First-principles data

When the reaction O-SbCl2* + H2S → O-SbCl(SH)* + HCl (co-reactant's ligand exchange; following O-H* + SbCl3 → O-SbCl2* + HCl; the grafted Sb is bonded to one O of the surface) on α-cristobalite SiO₂(101) terminated by 4.9 non-geminal single silanol groups per nm² (1.63 nm² cell) is calculated with rev-vdW-DF2//r2SCAN+rVV10 (remark: not checked against measurements), the pre-reaction adsorption energy, negative when bound is -0.44 eV, the overall reaction energy, from separated reactants to separated products is 0.30 eV, the energy of reaction from isolated reactants to isolated products, at the best site identified is 0.19 eV, the reaction energy to the adsorbed product state, referenced to the separated reactants, before desorption is 0.00 eV and the energy of desorption of the gaseous product is 0.31 eV.
We ran rev-vdW-DF2//r2SCAN+rVV10 on the reaction N-H* + ZrCp(NMe2)3 → N-Zr(C5H5)(NMe2)2* + HNMe2 (first ligand exchange) on NH₂/H-terminated Si(100)-(2×1) (one of each per dimer, all NH₂ on the same side of the dimer row) (1.18 nm² cell) (remark: not checked against measurements) and found that its reactant E_ad (negative for exothermic adsorption) is -0.70 eV, its energy of the separated products relative to the separated reactants is -0.60 eV, its ΔE_rxn from separated reactants to products still adsorbed on the surface is -0.79 eV and its volatile by-product desorption energy is 0.19 eV.